First-principles data

According to optPBE-vdW, monoclinic Ge₄Se₃Te (Pm) (uniaxial ε_[010] = +1.6%, ε⊥ = 0) has a harmonic mean of the directional hole effective masses of 0.552 m0, a strain energy of 1.302 meV per atom and a stress along the uniaxial loading direction (positive for tension) of 1.056 GPa. According to DFT-PBEsol, Pd2AuSn (P4/mmm) has a bulk elastic modulus of 166 GPa. According to PET-OMat-S (machine-learned potential), tetragonal Fe₄IrMnSi₂ (P4̄m2) has a softest optical mode frequency at q = 0 (negative if unstable) of 115.1 cm⁻¹. According to DFT-r2SCAN, tetragonal Y₆Fe₄AgAu (I4/mmm) (remark: doubtful: it relaxed to a cell whose proportions differ from the given one's by over 8%) has a polycrystalline transverse sound velocity of 2.170 km/s and a θD^el of 257.8 K. According to DFT-PBEsol, CaBe2Ge2-type UCo₂P₂ (remark: doubtful) has a magnetization M of 0.43 Bohr magnetons per atom. According to DFT-r2SCAN, tetragonal SrRu₂Sn₂ (I4/mmm) has a formation energy per atom of -0.27 eV/atom. At the GFN1-xTB (tight binding) level, monoclinic Ga₂Al₄P₅As (Cm) (+1% isotropic strain within the (001) plane) shows a mean atomic volume of 22.1 Å^3/atom. At the PET-OMAD-S (machine-learned potential) level, tetragonal Ge₄SSe₃ (P4/mmm) shows an elastic stiffness coefficient c44 of 15.29 GPa, an isotropic Poisson ratio (VRH) of 0.288, a polycrystalline longitudinal sound velocity of 4.369 km/s, a polycrystalline transverse sound velocity of 2.384 km/s and a θD^el of 287.4 K. According to HSE06+D3(BJ), Hf2VSSe5 (P3m1) (remark: doubtful: it includes the strain energy of another functional's geometry) has a formation energy per atom of -1.30 eV/atom. At the DFT-HSE06 level, hexagonal Co₄InNi (P6̄m2) shows a theoretical energy band gap of 0.00 eV. At the DFT-r2SCAN level, rhombohedral Li₂CaAg₂As₂ (R3̄m) (uniaxial strain ∥ [0001]: +0.75%) shows a mean atomic volume of 18.9 Å^3/atom. According to DFT-PBEsol, rhombohedral PtPd₂Ge₄ (R3̄m) has an electronic density of states near the Fermi level (within about 0.2 eV) of 0.351 states/eV per atom. According to DFT-PBEsol, tetragonal Sr₄GeS₅ (I4/m) (remark: doubtful) has an electron band mass of 0.29 m0. At the SevenNet-0 (machine-learned potential) level, La2Pd4Ga3Si (P-4m2) shows a mean atomic volume of 19.7 Å^3/atom. According to HSEsol, monoclinic CsHgAlP₂ (C2/m) has a theoretical energy band gap of 1.20 eV. At the MACE-MPA-0 (machine-learned potential) level, tetragonal TlSnBi (I4mm) (remark: without LO-TO splitting) shows a highest Γ-point phonon frequency of 84 cm⁻¹.